Simulation summary

rhombohedral KNbO3 by GGA-PBE => cell length a 5.735 angstrom, unit cell dimension c 7.059 angstrom, mass per unit volume 4.460 g cm⁻³, average nearest-neighbor distance ⟨dNN⟩ 2.071 angstrom; vs expt.: KNbO3 (Amm2): density = 4.64 g/cm³ (298 K)
ordered Sr0.25Ca0.75O in #166 by GGA-PBEsol => cell length a 3.439 angstrom, unit cell dimension c 33.77 angstrom, mass per unit volume 3.915 g cm⁻³, average nearest-neighbor distance ⟨dNN⟩ 2.422 angstrom